crystal	space group	system	method	result
Li3Pd13	Amm2	-	r²SCAN	density ρ 10.06 g cm⁻³; decomposition energy (negative if stable) 44 meV atom⁻¹; atomization energy per atom 3.81 eV/atom; density of states at the Fermi level 1.14 per eV per atom
Pb2Ti3O8	C2/m	-	r2SCAN+U	volume per atom 14.0 Å³/atom
In3AsSe6	P-1	Pd on the As site	r2SCAN+rVV10, against HSE06's band edges	E_C − E_D 0.86 eV; energy of the defect's acceptor level (E_VBM = 0) 0.85 eV; trap depth of the deepest defect level, relative to the nearest band edge 0.57 eV
AuCu3-type NdPt3	-	(111) face	RPA, on RPBE's structures	RPA adsorption energy of H -0.76 eV; adsorption energy of CO in the random phase approximation -1.61 eV; RPA relative adsorption energy E_ad(H) − E_ad(CO) 0.84 eV